Computed values

When Y2LuScS6 in C2/m is calculated with optPBE-vdW, the energy of formation is -2.2 eV per atom.
When neutral Ge on the Ti site (15-fold site) in GeNTi$_{3}$ in Cmcm (30-atom cell, from the pure elements) is calculated with r²SCAN, the defect formation energy is 4.0 eV.
We ran r²SCAN on the Au$_{3}$GaInSb(001) surface in P2$_{1}$/m (8.1 Å film) and found that its density of states within about 0.2 eV of the Fermi level is 0.325 states/eV per atom.
When Co$_{4}$NiRu$_{3}$ in P$\bar{4}$m2 is calculated with SOGGA, the density of states within about 0.4 eV of the Fermi level is 1.416 states/eV per atom, the spin polarisation near the Fermi level is -16.78 % and the largest spin moment on one atom is 1.071 μB.
When a Pt dopant on a Si site in beta-N$_{4}$Si$_{3}$ in P6$_{3}$/m (1 in 18) is calculated with PBEsol, the calculated widest gap near the Fermi level is 1.794 eV and the calculated gap between filled and empty levels is 0.398 eV. In the lab, undoped N4Si3 (amorphous) shows a band gap of 5.0 eV (stoichiometric).
When the Ac$_{2}$S$_{2}$Te(11$\bar{2}$0) surface in P$\bar{3}$m1 (9.7 Å film) is calculated with r²SCAN, the electron affinity is 2.2 eV.
We ran r²SCAN on the N$_{2}$PSnZr$_{4}$(11$\bar{2}$0) surface in P$\bar{6}$m2 (5.0 Å film) and found that its density of states within about 0.2 eV of the Fermi level is 0.504 states/eV per atom.
When the CoFe$_{2}$Pt$_{3}$(010) surface in Cmmm (5.7 Å film) is calculated with r²SCAN, the surface energy is 2.2 J/m².